(100)-oriented Zr$_4$IrGa surface (space group I422), 6.6 Å thick film by HSE06 => DOS near E$_F$ (about ±0.2 eV) 0.605 states/eV per atom
Ti$_4$SiBi$_2$, (101) film, thickness ≈ 9 Å, indices referred to the ordered cell, Sc substituted for the outermost Ti by r²SCAN => DOS near E$_F$ (about ±0.2 eV) 0.573 states/eV per atom, spin polarisation of the electronic states near the Fermi level -2.84 %, max. atomic spin moment m$_s$ 1.216 μB
(10$\bar{1}$1)-oriented BaZn$_2$Bi$_2$ surface (space group P$\bar{3}$m1), 10.8 Å thick film by r2SCAN+SOC => DOS near E$_F$ (about ±0.2 eV) 0.052 states/eV per atom
Ga2GeBi (space group I-42d), (110) surface, 4.2 Å film by r²SCAN => DOS near E$_F$ (about ±0.2 eV) 0.217 states/eV per atom
ZrVSe$_4$ (space group P2/m), sheet, 1L by rVV10 => DOS near E$_F$ (about ±0.2 eV) 0.494 states/eV per atom, spin polarisation of the electronic states near the Fermi level 80.66 %, max. atomic spin moment m$_s$ 1.232 μB
Ca$_3$PdCu (space group P2$_1$/m) by HSE12s+SOC => DOS near E$_F$ (about ±0.2 eV) 0.414 states/eV per atom
Ti3Zn2O (space group P4132), (001) surface, 8.4 Å film by HSE06 => DOS near E$_F$ (about ±0.2 eV) 0.437 states/eV per atom
(110)-oriented CoNiAs surface (space group F$\bar{4}$3m), 9.5 Å thick film by r2SCAN+rVV10 => DOS near E$_F$ (about ±0.2 eV) 0.625 states/eV per atom
La4Zn3Ga (space group R-3m), (11-20) surface, 7.8 Å film by r²SCAN => DOS near E$_F$ (about ±0.2 eV) 0.744 states/eV per atom
Pt2NiCu3 (space group C2/m), (100) surface, 11.7 Å film by HSE12s => DOS near E$_F$ (about ±0.2 eV) 0.386 states/eV per atom
(10$\bar{1}$0)-oriented Zr$_3$RuRh$_2$ surface (space group P$\bar{3}$m1), 15.9 Å thick film by r2SCAN+rVV10+SOC => DOS near E$_F$ (about ±0.2 eV) 0.731 states/eV per atom
(110)-oriented TiRuRhAl surface (space group F$\bar{4}$3m), 10.6 Å thick film by HSE06 => DOS near E$_F$ (about ±0.2 eV) 0.279 states/eV per atom
(001)-oriented Cr$_2$Rh$_3$ surface (space group I4/mmm), 9.1 Å thick film by HISS => DOS near E$_F$ (about ±0.2 eV) 0.538 states/eV per atom
W3MoC4, (100) film, about 7 Å thick ({11-20} on the underlying hexagonal axes), with V for the outermost Mo by PBEsol (remark: doubtful) => DOS near E$_F$ (about ±0.2 eV) 0.517 states/eV per atom
SrAu$_2$Sn$_2$ (space group P2$_1$/m) by PBEsol (remark: doubtful) => DOS near E$_F$ (about ±0.2 eV) 0.438 states/eV per atom
FeAu$_4$, (101) film, approx. thickness: 8 Å, orientation: {551} (parent cubic basis), substitution: Cu for outermost Au by r²SCAN => DOS near E$_F$ (about ±0.2 eV) 0.477 states/eV per atom, spin polarisation of the electronic states near the Fermi level -32.44 %, max. atomic spin moment m$_s$ 3.192 μB
MnCo3 (space group I4/mmm), (100) surface, 6.9 Å film by HSE06 => DOS near E$_F$ (about ±0.2 eV) 0.191 states/eV per atom, spin polarisation of the electronic states near the Fermi level -0.12 %, max. atomic spin moment m$_s$ 4.123 μB
(110)-oriented Y$_3$Ru$_2$Zn surface (space group P4/mmm), 4.8 Å thick film by r²SCAN (remark: doubtful) => DOS near E$_F$ (about ±0.2 eV) 0.992 states/eV per atom
(110)-oriented ordered PdIn$_{0.5}$Al$_{0.5}$ surface (space group P4/mmm), 8.6 Å thick film by MVS => DOS near E$_F$ (about ±0.2 eV) 0.346 states/eV per atom
(111)-oriented cubic TiAl$_3$ surface, 9.1 Å thick film by r²SCAN => DOS near E$_F$ (about ±0.2 eV) 0.369 states/eV per atom
LuCuIn (space group P-62m) by r2SCAN+D3(BJ)-ATM (remark: doubtful) => DOS near E$_F$ (about ±0.2 eV) 0.362 states/eV per atom
(100)-oriented BaScSn surface (space group P4/nmm), 7.4 Å thick film by r²SCAN => DOS near E$_F$ (about ±0.2 eV) 1.332 states/eV per atom
(100)-oriented FeNi$_5$Ga$_2$ surface (space group I4/mmm), 5.5 Å thick film by HSE06 => DOS near E$_F$ (about ±0.2 eV) 0.238 states/eV per atom, spin polarisation of the electronic states near the Fermi level 4.94 %, max. atomic spin moment m$_s$ 3.398 μB
PtNb$_2$S$_4$Se$_2$ (space group C2/m), sheet, 1L by LDA => DOS near E$_F$ (about ±0.2 eV) 0.193 states/eV per atom
(110)-oriented Pd$_3$CuGa$_2$ surface (space group P4/mmm), 8.9 Å thick film by PBEsol => DOS near E$_F$ (about ±0.2 eV) 0.389 states/eV per atom
CaZrP$_2$, (11-20) film, thickness ≈ 9 Å, indices referred to the ordered cell by optB88-vdW => DOS near E$_F$ (about ±0.2 eV) 0.258 states/eV per atom
Zr$_3$RhGa$_5$ (space group P$\bar{6}$2m) by r²SCAN => DOS near E$_F$ (about ±0.2 eV) 0.354 states/eV per atom
WP2 (space group C2/m), (010) surface, 4.7 Å film by optB88-vdW => DOS near E$_F$ (about ±0.2 eV) 0.589 states/eV per atom
Ni$_5$SnSe$_2$ (space group I4/mmm) by LDA => DOS near E$_F$ (about ±0.2 eV) 0.540 states/eV per atom
(0001)-oriented Hf$_6$In$_2$N surface (space group P$\bar{3}$m1), 10.2 Å thick film by r²SCAN => DOS near E$_F$ (about ±0.2 eV) 1.118 states/eV per atom
(010)-oriented RhPt$_2$Ge$_4$ surface (space group C2/m), 6.7 Å thick film by WC => DOS near E$_F$ (about ±0.2 eV) 0.460 states/eV per atom
V$_2$Ru$_3$Ge$_2$ (space group R3m) by PBEsol => DOS near E$_F$ (about ±0.2 eV) 0.186 states/eV per atom, G$_{Hill}$ 85.30 GPa, modulus of elasticity (Hill average) 227.9 GPa, elastic modulus C$_{11}$ 362.7 GPa, elastic modulus C$_{12}$ 178.1 GPa, elastic modulus C$_{13}$ 162.5 GPa